Calculations on a 2D form of scandium(III) telluride (uniaxial strain ε_xx = +2%, x ∥ shortest lattice vector) with HSE06 yield a calculated smallest direct gap of 1.914 eV.
With GW (G₀W₀@PBE), we obtain for cubic barium tin oxide [Pm-3m] a calculated smallest direct gap of 2.483 eV. In the lab, it shows a smallest direct gap of 3.5 eV (single crystal, onset of direct absorption, approximate, ellipsometry).